DFT results

According to r²SCAN+rVV10 shifted to the HSE06 gap, ordered K1.5Na0.5Se (space group Ibam, orthorhombic) has an onset of direct absorption at 1 per μm of 3.01 eV, a calculated onset above band gap of 0.05 eV, an onset of direct absorption at 10 per μm of 3.80 eV, a direct absorption at 589 nm of 0.00 per μm and an efficiency of an ideal solar cell 0.5 μm thick by direct absorption of 4.4 %.
According to r²SCAN+U shifted to the HSE06 gap, Mn3Cr(PO4)4 (space group Pm) has an onset of direct absorption at 1 per μm of 3.02 eV, a calculated onset above band gap of 0.22 eV, an onset of direct absorption at 10 per μm of 4.01 eV, a direct absorption at 589 nm of 0.00 per μm and an efficiency of an ideal solar cell 0.5 μm thick by direct absorption of 5.3 %.
At the r²SCAN+rVV10 shifted to the HSE06 gap level, C9H10ClNO5S (space group P-1, triclinic) shows an onset of direct absorption at 1 per μm of 3.16 eV, a calculated onset above band gap of 0.13 eV, an onset of direct absorption at 10 per μm of 3.74 eV, a direct absorption at 589 nm of 0.00 per μm and an efficiency of an ideal solar cell 0.5 μm thick by direct absorption of 2.5 %.
According to r²SCAN+rVV10 shifted to the HSE06 gap, C13H7ClF3NO2S (space group P-1, triclinic) has an onset of direct absorption at 1 per μm of 3.02 eV, a calculated onset above band gap of 0.07 eV, an onset of direct absorption at 10 per μm of 3.03 eV, a direct absorption at 589 nm of 0.00 per μm and an efficiency of an ideal solar cell 0.5 μm thick by direct absorption of 3.6 %.
At the r²SCAN+rVV10 shifted to the HSE06 gap level, Cs3PdBr5 (space group P4/mbm) shows an onset of direct absorption at 1 per μm of 2.94 eV, a calculated onset above band gap of 0.05 eV, an onset of direct absorption at 10 per μm of 3.44 eV, a direct absorption at 589 nm of 0.00 per μm and an efficiency of an ideal solar cell 0.5 μm thick by direct absorption of 4.8 %.
According to r²SCAN+rVV10 shifted to the HSE06 gap, AgSbCl4 (space group C2/c, monoclinic) has an onset of direct absorption at 1 per μm of 3.65 eV, a calculated onset above band gap of 0.22 eV, an onset of direct absorption at 10 per μm of 3.87 eV, a direct absorption at 589 nm of 0.00 per μm and an efficiency of an ideal solar cell 0.5 μm thick by direct absorption of 0.7 %.
At the r²SCAN shifted to the HSE06 gap level, NaCaGdF6 (space group P3, trigonal) shows an onset of direct absorption at 1 per μm of 9.82 eV, a calculated onset above band gap of 0.04 eV, an onset of direct absorption at 10 per μm of 10.21 eV, a direct absorption at 589 nm of 0.00 per μm and an efficiency of an ideal solar cell 0.5 μm thick by direct absorption of 0.0 %.
At the r²SCAN shifted to the HSE06 gap level, CaScBO4 (space group P21/m, monoclinic) shows an onset of direct absorption at 1 per μm of 5.62 eV, a calculated onset above band gap of 0.25 eV, an onset of direct absorption at 10 per μm of 6.65 eV, a direct absorption at 589 nm of 0.00 per μm and an efficiency of an ideal solar cell 0.5 μm thick by direct absorption of 0.0 %.
At the r²SCAN+rVV10 shifted to the HSE06 gap level, C2H3CuN4 (space group P21/c, monoclinic) shows an onset of direct absorption at 1 per μm of 4.11 eV, a calculated onset above band gap of 0.27 eV, an onset of direct absorption at 10 per μm of 4.61 eV, a direct absorption at 589 nm of 0.00 per μm and an efficiency of an ideal solar cell 0.5 μm thick by direct absorption of 0.0 %.
At the r²SCAN+U shifted to the HSE06 gap level, La2CrSbO7 (space group Imma) shows an onset of direct absorption at 1 per μm of 4.21 eV, a calculated onset above band gap of 1.02 eV, an onset of direct absorption at 10 per μm of 5.49 eV, a direct absorption at 589 nm of 0.00 per μm and an efficiency of an ideal solar cell 0.5 μm thick by direct absorption of 0.0 %.
According to r²SCAN shifted to the HSE06 gap, Tl5BiF8 (space group R-3m, rhombohedral) has an onset of direct absorption at 1 per μm of 4.38 eV, a calculated onset above band gap of 0.01 eV, an onset of direct absorption at 10 per μm of 4.85 eV, a direct absorption at 589 nm of 0.00 per μm and an efficiency of an ideal solar cell 0.5 μm thick by direct absorption of 0.0 %.
At the r²SCAN+rVV10 shifted to the HSE06 gap level, C16H18Cu3N2O18P4 (space group P-1, triclinic) shows an onset of direct absorption at 1 per μm of 4.00 eV, a calculated onset above band gap of 0.00 eV, an onset of direct absorption at 10 per μm of 4.23 eV, a direct absorption at 589 nm of 0.00 per μm and an efficiency of an ideal solar cell 0.5 μm thick by direct absorption of 0.0 %.
According to r²SCAN+U+rVV10 shifted to the HSE06 gap, NiNCl2 (space group C2/m, monoclinic) has an onset of direct absorption at 1 per μm of 4.94 eV, a calculated onset above band gap of 0.72 eV, an onset of direct absorption at 10 per μm of 4.96 eV, a direct absorption at 589 nm of 0.00 per μm and an efficiency of an ideal solar cell 0.5 μm thick by direct absorption of 0.0 %.
According to r²SCAN+U shifted to the HSE06 gap, Na3V(SO4)3 (space group P-1) has an onset of direct absorption at 1 per μm of 3.12 eV, a calculated onset above band gap of 0.16 eV, an onset of direct absorption at 10 per μm of 4.99 eV, a direct absorption at 589 nm of 0.00 per μm and an efficiency of an ideal solar cell 0.5 μm thick by direct absorption of 1.4 %.
At the r²SCAN+rVV10 shifted to the HSE06 gap level, C6H6NBr (space group P21/m, monoclinic) shows an onset of direct absorption at 1 per μm of 4.82 eV, a calculated onset above band gap of 0.04 eV, an onset of direct absorption at 10 per μm of 4.90 eV, a direct absorption at 589 nm of 0.00 per μm and an efficiency of an ideal solar cell 0.5 μm thick by direct absorption of 0.0 %.
At the r²SCAN+rVV10 shifted to the HSE06 gap level, C14H18N6 (space group P-1, triclinic) shows an onset of direct absorption at 1 per μm of 5.22 eV, a calculated onset above band gap of 0.20 eV, an onset of direct absorption at 10 per μm of 5.73 eV, a direct absorption at 589 nm of 0.00 per μm and an efficiency of an ideal solar cell 0.5 μm thick by direct absorption of 0.0 %.